Calculated properties

r2SCAN meta-GGA predicts that Cl impurity at the bcc Mo Σ5 (310)[001] symmetric tilt GB (boundary loaded with 1.27 solute atoms per nm²) (remark: this method missed its lab check) has an impurity segregation energy at its preferred segregation site, relative to its preferred site in bulk molybdenum (negative if bound) of -1.80 eV.